According to r2SCAN+rVV10, the etch step (*O)3SiF + HF(g) + NH3(g) → (*O)2SiF2 + *OH + NH3(g) (HF breaking the Si-O back bond, with NH3 as the proton's relay) on amorphous SiO2 surface with 1.4 free OH/nm² (at the Si that starts bonded to F at 1.58, O at 1.63, O at 1.63 and O at 1.65 Å, whose 1.65 Å bond breaks, 1.45 nm² cell) (remark: one patch of a glass that a learned potential made; one site of one small amorphous model; the surface is metastable, as it has a lower form) has a change in zero-point energy on co-adsorption of the two molecules before they react of 0.16 eV and a vibrational zero-point energy of the separated products relative to that of the separated reactants of 0.12 eV.
According to r2SCAN+rVV10, the etch step *Al + *OH + HCl(g) + H2O(g) → *Al-Cl + H2O(g) + H2O(g) (HCl turning OH into H2O, with H2O as the proton's relay) on AlN(10-10), with one OH on each top Al and one H on each top N (0.93 nm² cell) (remark: the surface is metastable, as it has a lower form) has a change in zero-point energy on co-adsorption of the two molecules before they react of 0.16 eV and a vibrational zero-point energy of the separated products relative to that of the separated reactants of 0.05 eV.
According to r2SCAN+rVV10, the etch step (*N)3SiF + HF(g) + HF(g) → (*N)2SiF2 + *NH + HF(g) (HF breaking the Si-N back bond, with a second HF as the proton's relay) on (10-10) surface of β-Si3N4 terminated by NH2 (4.5 nm⁻²) and NH (4.5 nm⁻²) (1.32 nm² cell) has a change in zero-point energy on co-adsorption of the two molecules before they react of 0.14 eV and a vibrational zero-point energy of the separated products relative to that of the separated reactants of 0.12 eV.